MgHfCuZn (F-43m, no. 216) by r²SCAN => density 8.447 g/cm³, mean distance to the nearest neighbour 2.767 Å, lattice constant a 6.389 Å, mean distance from the Hf site to its 8 nearest neighbours 2.767 Å